Compound  System  Method  Remark  Ionic polarisation using formal charges [μC/cm2]
perovskite-phase SrTiO$_{3}$ with Y occupying 1 of the Ti sites and F occupying 1 of the O sites in 8 formula units  most stable configuration found, fully relaxed, P1 symmetry, pseudocubic a ≤ b ≤ c  DFT (PBEsol)  not checked against measurements; the cell is polar, so this may be a frozen ferroelectric's response; omits the quantum motion that keeps real SrTiO3 non-polar; includes local shifts around the defects  21.5
rutile TiO2 with 1 Si for Ti in 8 formula units  (110) film clamped to the lattice of RuO2, space group P1, the ideal rutile cell's axes a ≤ b  DFT (PBEsol)  not checked against measurements; for one orientation of the dopants; the cell is polar, so this may be a frozen ferroelectric's response; undoped rutile TiO2 comes out much too soft; includes local shifts around the defects  13.9
SrTiO$_{3}$ perovskite  pseudomorphic (001) layer, equibiaxial strain -2%, crystal symmetry I4cm, pseudocubic axis convention a ≤ b  DFT (PBEsol)  not checked against measurements; the cell is polar, so this may be a frozen ferroelectric's response; omits the quantum motion that keeps real SrTiO3 non-polar  16.3
perovskite (SrTiO$_{3}$)_8 containing 7 substitutional Ca at Sr positions  one special quasirandom structure relaxed to zero stress, space group Pm, pseudocubic a ≤ b ≤ c  DFT-LDA  not checked against measurements; functionals disagree on how polar it is; the cell is polar, so this may be a frozen ferroelectric's response; omits the quantum motion that keeps real SrTiO3 non-polar; includes local shifts around the defects  3.1
perovskite (SrTiO$_{3}$)_4 containing 3 substitutional Ba at Sr positions  lowest arrangement found, (110) film at -2% biaxial strain, space group Pmm2, pseudocubic axes a ≤ b  DFT (PBEsol)  not checked against measurements; for one orientation of the dopants; the cell is polar, so this may be a frozen ferroelectric's response; omits the quantum motion that keeps real SrTiO3 non-polar; includes local shifts around the defects  19.4
perovskite-type SrTiO$_{3}$ incorporating 1 In on the Ti sublattice and 1 H in the interstices per 8 formula units  most stable configuration found, fully relaxed, P1 symmetry, pseudocubic a ≤ b ≤ c  r2SCAN+rVV10  not checked against measurements; the cell is polar, so this may be a frozen ferroelectric's response; omits the quantum motion that keeps real SrTiO3 non-polar; includes local shifts around the defects  15.6
(Al + F)-doped rutile TiO$_{2}$ (16-f.u. cell, 1 Ti replaced with Al, 1 O replaced with F)  lowest-energy config. found, stress = 0, SG Cm, ideal rutile axes, a ≤ b  DFT (PBEsol)  not checked against measurements; the cell is polar, so this may be a frozen ferroelectric's response; undoped rutile TiO2 comes out much too soft; includes local shifts around the defects  6.6
Ti-substituted CaTiO$_{3}$ perovskite (1 Ti replacing Ca, 1 Ca vacancy, 8-f.u. cell)  lowest arrangement found, stress-free, space group Pmm2, pseudocubic axes a ≤ b ≤ c  DFT-LDA  not checked against measurements; the cell is polar, so this may be a frozen ferroelectric's response; includes local shifts around the defects  39.3